| formula | symmetry | system | method | result |
|---|---|---|---|---|
| NbTa$_2$Fe$_3$ | P4/mmm, No. 123 | - | DFT-LDA | orbital moment of the most magnetic element 0.032 μB; Poisson's ratio (Hill average) 0.383; longitudinal speed of sound in a polycrystal 5.141 km/s; transverse speed of sound in a polycrystal 2.239 km/s; elastic Debye temperature 316.2 K |
| TiCo$_2$Ni | I$\bar{4}$m2, No. 119 | - | GGA-PBEsol | orbital moment of the most magnetic element 0.051 μB |
| TiOsFeAl | F$\bar{4}$3m, No. 216 | +2.4% biaxial strain in the (001) plane | GGA-PBEsol | orbital moment of the most magnetic element 0.078 μB; energy relative to the unstrained cell 15.30 meV/atom; mean in-plane stress, positive in tension 7.979 GPa |
| NbCoNiAl | F$\bar{4}$3m, No. 216 | - | SOGGA11 | orbital moment of the most magnetic element 0.025 μB |